## a-ZrO2–Ta2O5–HfO2 (68.2 mol% ZrO2, 15.6 mol% Ta2O5, 16.2 mol% HfO2)
r2SCAN results
remark: a learned potential made the glass
dielectric constant κ (static): 22.5

## amorphous Si51Li34Ge15 oxide
r2SCAN results
remark: a learned potential made the glass
dielectric constant κ (static): 6.12

## a-ZnO–B2O3–SiO2 (49.7 mol% ZnO, 24.2 mol% B2O3, 26.1 mol% SiO2)
r2SCAN results
remark: a learned potential made the glass
dielectric constant κ (static): 6.46

## amorphous Hf58Ti34Sr8 oxide
r2SCAN results
remark: a learned potential made the glass
dielectric constant κ (static): 20.4